Formula & System & Method & min. Ti–O bond length (ligand carboxyl O) [Å] & Longest Ti–O coordination bond length to a carboxyl donor atom [Å] & Ti–O(oxo) bond distance [Å] & Length of the shortest Ti–OH₂ bond [Å] & max. titanium–water bond length r(Ti–O$_w$) [Å] \\
\hline
[TiO(C$_2$H$_4$O$_2$)$_2$(H$_2$O)$_3$]²⁺(aq) & distorted octahedral, singlet, ligand bound by 2 carboxyl O, protonated at carboxyl O ×2; ligand, in any protonation state: acetate & B3LYP-D4/C-PCM with no outer waters & 2.037 & 2.054 & 1.614 & 2.065 & 2.544 \\